LiMnPO5 in P-1 by r²SCAN => unit cell dimension a 5.086 Å, b-axis lattice constant 5.183 Å, lattice parameter c 6.814 Å, density ρ 3.624 g/cm³, average nearest-neighbor distance 1.648 Å